| compound | space group | case | theory | result |
|---|---|---|---|---|
| AgAl$_{5}$(10-10) surface | No. 164 | d$_{slab}$ = 7.4 Å | mBEEF | work function 4.4 eV |
| 2H-niobium(IV) telluride | - | ultrathin sheet, 3 layers thick | r2SCAN+D3(BJ) | cleavage energy 0.5 J/m2 |
| Mg5Ga2 | C2/c | Zn substituting for Ga, 1 in 8 | GGA-PBEsol | substitution energy 0.4 eV |
| SrPtPdO$_{6}$(11-20) surface | No. 149 | d$_{slab}$ = 5.2 Å | HSE06 hybrid DFT | calculated band gap 1.7 eV |